Crystal & Symmetry & Method & Remark & Highest zone-center phonon frequency [cm-1] \\
\hline
Mo3Ru2Ni & P-6m2 & HSE & without LO-TO splitting & 250 \\
RbIrS$_2$ (rubidium iridium sulfide) & P$\bar{3}$m1 & DFT-LDA & without LO-TO splitting & 356 \\
Zr$_2$Ag$_3$Ge (zirconium silver germanide) & Pmm2 & r²SCAN & without LO-TO splitting & 211 \\
Pb2Ge2STe3 & R3m & r²SCAN & without LO-TO splitting & 204 \\